First-principles data

When NbPS (Immm) (+1.5% uniaxial strain along [100], other dimensions held) is calculated with DFT-PBEsol, the mean distance to the nearest neighbour is 2.456 Å, the shortest distance from P to its first shell of neighbours is 2.231 Å and the longest distance from P to its first shell of neighbours is 2.580 Å.
When a 2D form of Sb2SSeI2 (under an in-plane biaxial strain of -1.5%) is calculated with PBE+D3(BJ), the mean distance to the nearest neighbour is 2.754 Å, the height between the outermost atoms is 11.41 Å, the shortest distance from Se to its first shell of neighbours is 2.641 Å and the longest distance from Se to its first shell of neighbours is 2.802 Å.
We ran DFT-PBE on rutile VO2 (P42/mnm) (on the lattice of GeO2) and found that its mean distance to the nearest neighbour is 1.905 Å and its mean distance from the V site to its 6 nearest neighbours is 1.921 Å.
When nevskite (bismuth monoselenide) (+1.6% biaxial strain in (0001), no Poisson relaxation) is calculated with PBE+D3(BJ), the mean distance to the nearest neighbour is 2.951 Å, the shortest distance from Se to its first shell of neighbours is 2.888 Å and the longest distance from Se to its first shell of neighbours is 3.112 Å.
When Cu2NBr (P-4m2) (on the lattice of Cu2NCl) is calculated with DFT-PBE, the mean distance to the nearest neighbour is 2.059 Å and the mean distance from the Br site to its 4 nearest neighbours is 2.526 Å.
We ran DFT-PBEsol on a sheet of Hf2VSe6 (-2.4% biaxial strain in its plane) and found that its mean distance to the nearest neighbour is 2.555 Å, its height between the outermost atoms is 3.304 Å, its shortest distance from Hf to its first shell of neighbours is 2.590 Å and its longest distance from Hf to its first shell of neighbours is 2.662 Å.
When ZnAg (No. 166) (fixed CuZn cell) is calculated with DFT-PBEsol, the mean distance to the nearest neighbour is 2.571 Å and the mean distance from the Ag site to its 12 nearest neighbours is 2.600 Å.
When CuAl2 (No. 164) (+4.5% biaxial strain in (11-20), no Poisson relaxation) is calculated with DFT-PBEsol, the mean distance to the nearest neighbour is 2.619 Å, the shortest distance from Cu to its first shell of neighbours is 2.619 Å and the longest distance from Cu to its first shell of neighbours is 2.939 Å.
When a 2D form of FePS4 (fixed NiPS4 cell) is calculated with DFT (LDA), the mean distance to the nearest neighbour is 2.081 Å, the height between the outermost atoms is 3.304 Å and the mean distance from the Fe site to its 6 nearest neighbours is 2.261 Å.
When Ni3PtSi4 (No. 123) (fixed PtNi3Ge4 cell) is calculated with DFT-PBEsol, the mean distance to the nearest neighbour is 2.559 Å and the mean distance from the Si site to its 14 nearest neighbours is 2.762 Å.
We ran DFT-PBEsol on Ge2SiN4 (No. 122) (-3.6% biaxial strain in (001), no Poisson relaxation) and found that its mean distance to the nearest neighbour is 1.749 Å.
When TiNb2CN2 (I4mm) (+6.75% shear strain between [001] and [100]) is calculated with DFT-PBE, the mean distance to the nearest neighbour is 2.152 Å, the shortest distance from C to its first shell of neighbours is 2.073 Å and the longest distance from C to its first shell of neighbours is 2.201 Å.